1. anti-K2NiF4-type Bi2Ca4O: PBE0 computed widest gap near the Fermi level 2.051 eV, computed gap between filled and empty levels 2.051 eV
2. TiVAl2 [P4/mmm], (110) surface, 5.8 Å film: LDA work function 4.1 eV
3. Al2GaAs3 [P6_3mc, no. 186], (10-10)-oriented surface, d_slab = 6.9 Å: HSEsol computed band gap 2.1 eV
4. Fe6AlIn3Si6 [P1]: r²SCAN energy of mixing from Fe3Al2Si3 and Fe3In2Si3 in the P-1 structure 5.078 meV/atom
5. Pb3O4 [Pbam, no. 55], As replacing Pb (As_Pb) (site 1 of 2), 1 out of 12: HSE (remark: doubtful: it includes the strain energy of another functional's geometry) substitution energy -0.4 eV
6. GeSi3C3Sn [Amm2, no. 38]: optPBE-vdW density of states within about 0.2 eV of the Fermi level 0.090 states/eV per atom
7. LiZrCoGe [F-43m], neutral Co-on-Li antisite, 32-atom cell: GW (G0W0 from r2SCAN) computed widest gap near the Fermi level 0.796 eV, computed gap between filled and empty levels 0.796 eV
8. IrZr2P [P-1, no. 2], Ti replacing Zr (Ti_Zr) (next to 3 Ir and 4 P), 1 out of 16: HSE substitution energy 0.6 eV